Computed values

According to revPBE0, ordered Zn0.375Hg0.625S (space group No. 6) has a calculated bandgap energy of 1.93 eV.

According to SevenNet-0 (machine-learned potential), TaRh2B4 (space group No. 71) (remark: doubtful: it relaxed to a cell whose proportions differ from the given one's by over 8%) has an E_f of -0.48 eV atom⁻¹.